Calculated properties

a shorted capacitor of polar (Pca21) Hf0.5Zr0.5O2 (001) between O-ended RuO2(100) electrodes, 8 cation planes thick, ordered alloy, rutile RuO2 strained to fit the film, abrupt single-domain model, polarization counted from cubic fluorite, with 1 O added for each outermost cation at its top interface by PBEsol with a finer k-mesh on r2SCAN+rVV10 geometries (remark: not checked against measurements; an energy is sensitive to spin) → energy of the up-polarized state relative to the down-polarized state -0.91 J/m²